{"formula": "gas-phase fragmentation of Sb(CF3) into atomic antimony and CF3", "xc": "r2SCAN-D4//ωB97X-D3(BJ)", "remark": "not checked against measurements", "BDE(0 K) [eV]": 1.96}
{"formula": "gas-phase dissociation SiMe2(OSiMe3) → SiMe2 + OSiMe3", "xc": "B2GP-PLYP-D3(BJ)//ωB97X-D3(BJ)", "remark": "not checked against measurements", "BDE(0 K) [eV]": 4.69}
{"formula": "gas-phase dissociation Hf(NMe2)2(NEtMe) → Hf(NMe2)2 + NEtMe", "xc": "r2SCAN-D4//ωB97X-D3(BJ)", "remark": "not checked against measurements", "BDE(0 K) [eV]": 3.89}
{"formula": "the gas-phase dissociation Cr(OH) → Cr + OH", "xc": "r2SCAN-D4//ωB97X-D3(BJ)", "remark": "not checked against measurements", "BDE(0 K) [eV]": 3.61}